Simulation summary

Ru3Ni (space group Pmm2), +0.75% biaxial strain in the (001) plane
functional: r2SCAN
volume: 13 Å³/atom